Computed values

We ran optB86b-vdW on A15 Fe (space group Pm-3n) (+1.2% biaxial strain in the (001) plane) and found that its magnetization M is 2.3 μB per atom. In experiments on unstrained Fe (Im-3m), the saturation moment per atom is 2.22 μB (bulk).

We ran HSE06 on WRu$_4$Al$_3$ (space group I4/mmm) (-2.25% uniaxial strain along [100], other dimensions held) and found that its theoretical energy band gap is 0.0 eV.

When Cs$_4$AuI$_2$Cl (space group P2/m) is calculated with WC (remark: doubtful: it includes the strain energy of another functional's geometry), the formation energy is -1.4 eV atom⁻¹.

We ran PET-OMat-S (machine-learned potential) on CdZn$_5$Te$_6$ (space group P$\bar{4}$m2) and found that its cell volume per atom is 31 Å³ per atom.

We ran SG4 on Sn$_6$STe$_5$ (space group P$\bar{3}$m1) (at 3 GPa) (remark: without LO-TO splitting) and found that its maximum zone-center phonon frequency (no LO-TO splitting) is 199 cm^-1.

We ran SCAN+rVV10 on MgY$_3$N (space group Pm$\bar{3}$m) and found that its formation energy is -0.9 eV atom⁻¹.

When Ca3As2P (space group P-62m) (-1.5% uniaxial strain along [0001]) is calculated with SevenNet-0 (machine-learned potential), the E(ε) − E(0) is 1.028 meV/atom and the uniaxial stress (+ tensile, − compressive) is -0.844 GPa.

When MgYPt2Al2 (space group P-3m1) is calculated with mBEEF, the cell volume per atom is 18 Å³ per atom.

When GaSiO$_3$ (space group P$\bar{3}$1m) (+0.75% shear strain between [0001] and [11-20]) is calculated with DSH, the theoretical E$_g$^dir is 6.998 eV.

We ran r²SCAN on MgHg$_5$Se$_4$Te$_2$ (space group P3m1) and found that its lattice parameter a is 4.442 angstrom, its unit-cell parameter c is 21.79 angstrom, its D$_{calc}$ is 7.126 g/cm^3 and its mean nearest-neighbour distance is 2.696 angstrom.

We ran r²SCAN on cubic KTaO$_3$ (+1% uniaxial strain along [110]) and found that its E(ε) − E(0) is 1.099 meV/atom and its uniaxial stress (+ tensile, − compressive) is 3.006 GPa.

We ran LDA on TiBC (space group P6$_3$/mmc) and found that its formation energy is -0.6 eV atom⁻¹.